reaction Ru(EtCp)2(g) + 31/2 O2(g) → Ru(s) + 14 CO2(g) + 6 H2(g) + 3 H2O(g) by rev-vdW-DF2 (remark: this method missed its lab check, putting depositions too far uphill) → ΔE_elec of reaction -61.54 eV, reaction Gibbs energy at 200 °C with all gaseous species at partial pressures of 1 bar -65.81 eV, reaction Gibbs energy at 300 °C with all gaseous species at partial pressures of 1 bar -66.55 eV, reaction Gibbs energy at 400 °C with all gaseous species at partial pressures of 1 bar -67.32 eV
reaction Ni(acac)2(g) + 13/11 SiH4(g) → Ni(s) + 13/11 SiH3OC(CH3)(CHC(CH3)(O))(g) + 4/11 CH3C(CH2)OH(g) + 13/11 C2H4(g) + 7/11 CO2(g), acac: acetylacetonate by optB88-vdW//rev-vdW-DF2 (remark: this method missed its lab check, putting depositions too far uphill) → ΔE_elec of reaction 0.25 eV, reaction Gibbs energy at 200 °C with all gaseous species at partial pressures of 1 bar -0.79 eV, reaction Gibbs energy at 300 °C with all gaseous species at partial pressures of 1 bar -1.00 eV, reaction Gibbs energy at 400 °C with all gaseous species at partial pressures of 1 bar -1.22 eV